Task: estimate the PBEsol result for TiIr (010) (Cmcm) (8.2 Å slab).
Answer: E_vac − E_F 4.45 eV

Q: What does r2SCAN+SOC give for a (100) slab of ditantalum silicide (Ta₂Si) (Pnma) (16.8 Å slab)?
A: The E_vac − E_F is 3.73 eV.

Task: estimate the PBEsol+D3 result for a sheet of AsP (R-3m) (3 layers) (remark: doubtful).
Answer: E_vac − E_F 3.90 eV

Q: What does HSE06 give for a (100) film of SrPdAuAs2 (about 9 Å thick (on the ordered crystal's own axes))?
A: The E_vac − E_F is 4.10 eV.

Q: What does r2SCAN+rVV10 give for Mn₂Ga₂Si (0001) (P3̄m1) (10.0 Å slab)?
A: The E_vac − E_F is 4.42 eV.

Task: estimate the r2SCAN+rVV10 result for the (110) surface of Y5Ag (P4/mmm) (10.0 Å film).
Answer: E_vac − E_F 2.90 eV

Q: What does MS1 give for Mg₃Ir₂RhGa₃ (101̄0) (P6̄2m) (12.6 Å slab)?
A: The E_vac − E_F is 4.23 eV.

Task: estimate the HSE06 result for BaIrNiZn (112̄0) (R3m) (8.5 Å slab).
Answer: E_vac − E_F 3.14 eV

Task: estimate the AM05 result for a film, in (101̄0) orientation, of La₆In₂Sb (roughly 8 angstroms thick, using the ordered phase's crystallographic axes).
Answer: E_vac − E_F 2.37 eV

Q: What does mBEEF give for Sr₃InO (101̄0) (P6₃/mmc) (12.6 Å slab)?
A: The E_vac − E_F is 3.31 eV.

Q: What does vdW-DF3-opt2 give for the (110) surface of Ti5Mo3 (P4/mmm) (11.2 Å film)?
A: The E_vac − E_F is 4.73 eV.

Q: What does vdW-DF give for TiWCu (100) (P4/nmm) (7.8 Å slab)?
A: The E_vac − E_F is 3.36 eV.

Task: estimate the rMGGAC result for the (110) surface of RuPtP (F-43m) (11.8 Å film).
Answer: E_vac − E_F 4.75 eV

Task: estimate the r2SCAN+SOC result for Y₂Pt₂Bi (100) (P4/mbm) (7.9 Å slab).
Answer: E_vac − E_F 3.44 eV

Task: estimate the PBEsol result for a (11-20) film of W2Al (about 13 Å thick ({110} on the underlying cubic axes)).
Answer: E_vac − E_F 4.94 eV

Task: estimate the LDA result for an ultrathin sheet of Zr₂TiSnTe₈ (P2/m) (layer count 2).
Answer: E_vac − E_F 5.31 eV

Q: What does r2SCAN give for CoNiCu₃ (110) (I4mm) (3.5 Å slab)?
A: The E_vac − E_F is 4.76 eV.

Q: What does r2SCAN+SOC give for the (010) surface of V9W (P21/m) (8.4 Å film)?
A: The E_vac − E_F is 4.87 eV.

Task: estimate the MVS result for Pd₆Ge₂S (101̄0) (P6̄2m) (17.9 Å slab).
Answer: E_vac − E_F 4.63 eV

In experiments on V2O3 (R-3c), the work function is 4.9 eV (photoemission spectroscopy).
Task: estimate the BEEF-vdW result for corundum-type vanadium trioxide (101̄1) (R3̄c) (6.0 Å slab).
Answer: E_vac − E_F 4.32 eV

Task: estimate the BLYP result for SrHfPd₂ (110) (P4/mmm) (7.2 Å slab).
Answer: E_vac − E_F 2.63 eV

Q: What does HSE06 give for LaZnAsN (112̄0) (R3m) (7.9 Å slab)?
A: The E_vac − E_F is 4.10 eV.

Task: estimate the vdW-DF3-opt2 result for Au₃Sn₄ (100) (C2/m) (11.3 Å slab).
Answer: E_vac − E_F 4.48 eV

Q: What does PBEsol give for InCrO₃ (100) (Pnma) (10.7 Å slab) (remark: not the ground state; doubtful)?
A: The E_vac − E_F is 4.64 eV.